DFT results

crystal & space group & system & method & remark & magnetic moment per atom [Bohr magnetons per atom] \\
\hline
TaIrTiAl & No. 216 & - & DFT-PBEsol & not the ground state & 0.59 \\
Gd$_{2}$B & No. 166 & - & DFT-HSE06 & - & 5.39 \\
CoZnSn$_{2}$O$_{6}$ & No. 146 & - & r2SCAN+rVV10 & - & 0.30 \\
Fe$_{2}$Ni & No. 227 & - & DFT-r2SCAN & - & 2.05 \\
MnNb$_{2}$Rh$_{3}$ & No. 123 & - & DFT-r2SCAN & not the ground state & 0.75 \\
CaMn$_{2}$Bi$_{2}$ & No. 11 & - & PBEsol+SOC & not the ground state & 1.35 \\
NbNiCuAl & No. 216 & at the lattice parameters of ZrNiCuAl & DFT-r2SCAN & - & 0.00 \\
KOsF6 & R-3 & - & r2SCANh & - & 0.38 \\
SrRhF$_{6}$ & No. 148 & at the lattice parameters of CaRhF$_{6}$ & DFT-HSE06 & doubtful: it relaxed to a cell whose proportions differ from the given one's by over 8% & 0.12 \\
Cr$_{3}$WSb$_{8}$ & No. 89 & ε$_{biax}$ = -1.2% in the (110) plane & optB88-vdW & - & 0.70 \\
Mn3PtAs & P-4m2 & - & rev-vdW-DF2 & - & 0.00 \\
Ir$_{2}$CoNi & No. 12 & +1.5% [100] uniaxial strain & LDA (VWN) & - & 0.57 \\
NiC2N2SeS & Cm & +3% uniaxial strain along [010] & r2SCAN+rVV10 & - & 0.29 \\
AlB2-type CrB2 & P6/mmm & - & r2SCAN+rVV10 & - & 0.67 \\
Pt$_{7}$Ni$_{2}$ & No. 162 & at p = 2.5 GPa & HSEsol & - & 0.48 \\
ScPdNiGa & No. 216 & at the lattice parameters of TiPdNiGa & DFT-r2SCAN & - & 0.00 \\